Simulation summary

PET-OMat-S (machine-learned potential) gives CoPtNi2Al4 (space group I4mm) a lowest optical phonon at the zone centre (negative if imaginary) of 106.1 cm⁻¹.

PET-OMat-S (machine-learned potential) predicts that GeSi4C (space group Imm2) has a lowest optical phonon at the zone centre (negative if imaginary) of 148.5 cm⁻¹.